Simulation summary

Formula; System; Method; Remark; Calculated band-centre energy of the second-lowest minority-spin gap-state band, referenced to the VBM [eV]; Calculated lower band edge of the second-lowest minority-channel impurity band in the gap above EV [eV]; Calculated upper band edge of the second-lowest minority-spin defect band in the gap, relative to the valence band top [eV]; Filled fraction of the second-lowest in-gap impurity band (minority spin) [%]; Localization on Mg of the next-to-lowest minority-spin impurity band in the gap [%]; Fraction of the second-lowest minority-spin in-gap impurity band localized on the neighbors of Mg [%]
4H-SiC (P63mc) with a substitutional Mg concentration of 3.0×10²¹/cm³ (6.25% of Si lattice sites); neutral dopant in a periodic supercell, quasi-cubic site with 4 C neighbors, undoped r2SCAN lattice parameters, 3m site symmetry, without SOC; LAK on r²SCAN geometries; "not checked against measurements; another form is close in energy, and other methods may prefer it; the valence band edge is ill-defined"; 1.28; 0.75; 1.58; 0.0; 8; 69